{"compound": "bare (110)-oriented RuAl surface", "system": "ordered monolayer of the carboxylic acid C12H25NO2 (R-COOH → RCOO* + ½ H2, R = 11-aminoundecyl), coverage 3.99 molecules nm⁻², 1 per surface cell", "method": "r2SCAN+rVV10 on rev-vdW-DF2 geometries", "remark": "not checked against measurements; r2SCAN+rVV10's magnetism here may be an artefact", "reaction energy per molecule (from the uncoated surface and the gas, negative if favourable) [eV]": -2.35, "work function of the uncoated surface [eV]": 4.80}
{"compound": "solid Pt(C8H5F3NO)2 (C8H5F3NO has SMILES [O-]C(=Cc1ccccn1)C(F)(F)F)", "system": "molecular solid, P-1, 2 f.u. per primitive cell", "method": "r2SCAN-D4//rev-vdW-DF2", "remark": "the same calculation in rev-vdW-DF2 missed its lab check on differences between like compounds", "sublimation enthalpy at 298 K [kJ/mol]": 138.9}
{"compound": "TaB2", "space_group": "P6/mmm", "system": "V migration by the vacancy mechanism, on Ta's site, paired with a vacancy of Ta", "method": "r²SCAN", "Bader charge of V (in the lowest state) [e]": 1.26, "magnetic moment of V (in the lowest state) [μB]": 1.20, "relaxation volume (in the lowest state) [Å³]": -7.0, "shortest V-B distance (in the lowest state) [Å]": 2.40, "shortest V-Ta distance (in the lowest state) [Å]": 3.09}
{"compound": "NiHCl(ads) → NiCl(ads) + H(ads) on Al-terminated NiAl(100)", "method": "optB88-vdW//rev-vdW-DF2", "remark": "this method puts whole depositions too far uphill", "reaction energy (each species adsorbed separately) [eV]": 0.14}
{"compound": "uncovered In0.5Ga0.5As (110) crystal face", "system": "etch step *GaBr + HBr(g) → *GaBr-Br + H (on 1 As), where Br is shared with Ga (HBr splitting its H-Br bond; once the site has reacted with 1 HBr), simulation cell of 1.46 nm²", "method": "r2SCAN+rVV10", "remark": "the alloy is an ordered stand-in; the molecule first splits at other atoms; the saddle covers only a later part of the step; so low a frequency is only rough", "lower bound on the transition state's imaginary frequency [cm-1]": 80}
{"compound": "the aqueous cleavage of the Si-C bond of SiF3-CH2SiH3 (a cluster model of SiC or SiCO) by water (helped by ethylenediamine)", "system": "3 further explicit waters, etchant at 1 mol/L, associative path", "method": "ωB97M-V/C-PCM//B3LYP-D4", "remark": "this method missed its lab check; the change with temperature is unreliable", "log10 of the Eyring rate per bond in s⁻¹ (80 °C, 1 mol/L of etchant)": -7.7}
{"compound": "isolated Bi adatom at the A-type step (square microfacet) of Cu(111)", "method": "transition-state theory on RPBE with r2SCAN+rVV10's prefactor", "remark": "the same calculation in r2SCAN+rVV10 missed its lab check on barriers; the prefactor is assumed, and may be tenfold off; only a scale, as the barrier is under 3 kT", "rate per path of descending the step by exchange (400 °C) [s⁻¹]": 5.5e+10}
{"compound": "amorphous Pd80Si20 with one added Zr atom", "system": "initially placed in the largest voids and relaxed, averaged over sites", "method": "r²SCAN", "remark": "not checked against measurements; a learned potential made the glass; other atoms move most in some hops", "solution energy at the easiest hop's saddle (against bulk Zr) [eV]": -0.56}